Calculated properties

| Formula | Symmetry | System | Method | Remark | Result |
|---|---|---|---|---|---|
| TiCuAl2 | No. 119 | - | DFT (LDA) | - | atomic volume 14 Å³/atom |
| MnSc2O | No. 160 | - | WC | doubtful: it includes the strain energy of another functional's geometry | formation energy -1.4 eV atom⁻¹ |
| Y2TiNbGe2 | No. 115 | - | PET-OMat-S (machine-learned potential) | without LO-TO splitting | highest Γ-point phonon frequency 258 cm⁻¹ |
| IrAl5 | Pmmm | +2.4% biaxial strain in the (010) plane | DFT-PBEsol | - | density of states within about 0.2 eV of the Fermi energy 0.359 states/eV per atom; strain energy 10.14 meV/atom; avg. in-plane stress (+ = tension) 4.384 GPa |
| SiGe | I212121 | - | DFT-r2SCAN | - | polycrystalline shear wave velocity 4.010 km s⁻¹; elastic-constant Debye temperature TD 475.2 K |
| La3YO | No. 221 | 1.5 GPa | AM05 | - | density of states within about 0.2 eV of the Fermi energy 0.821 states/eV per atom |
| YSc2InN4 | No. 99 | - | DFT-HSE06 | - | calculated lowest direct bandgap 1.454 eV |
| AuAg | No. 166 | - | PET-OMat-S (machine-learned potential) | - | atomic volume 18 Å³/atom |
| Sr2Zn2Sb2O | No. 194 | - | r²SCAN+D3(BJ)-ATM | - | formation energy -1.3 eV atom⁻¹ |
| HfFe5 | No. 216 | - | DFT-HSE06 | - | density of states within about 0.2 eV of the Fermi energy 0.190 states/eV per atom; spin polarisation in the vicinity of the Fermi level 33.62 %; VRH shear modulus G 86.32 GPa; Young's modulus (Voigt–Reuss–Hill average) 218.0 GPa; elastic constant C11 260.4 GPa; elastic constant C12 99.34 GPa |
| In2P2S2Te3Se3 | No. 1 | - | SCAN+rVV10 | doubtful: it includes the strain energy of another functional's geometry | alloy formation enthalpy from the P1 parent compounds InPSSe3 and InPSTe3 11.54 meV/atom |
| CdZnSnO4 | No. 74 | - | DFT-r2SCAN | - | lowest ω_opt(Γ) (< 0 if imaginary) 55.32 cm⁻¹; Tr(κL)/3 at 300 K 8.152 W m⁻¹ K⁻¹; mean κ_lat of the monoisotopic crystal at T = 300 K 8.309 W m⁻¹ K⁻¹ |
| NaFeS2 | No. 12 | - | DFT (LDA) | not the ground state; doubtful | density of states within about 0.4 eV of the Fermi energy 0.569 states/eV per atom |
| indium gallium zinc oxide | No. 160 | - | DFT-PBEsol | without LO-TO splitting | highest Γ-point phonon frequency 626 cm⁻¹ |
| ScGaN2 | No. 166 | +1% [0001] uniaxial strain | PET-OMat-S+D3(BJ) (machine-learned potential) | - | atomic volume 10 Å³/atom |
| MgOCl | No. 12 | - | MN15-L | - | calculated bandgap 4.1 eV |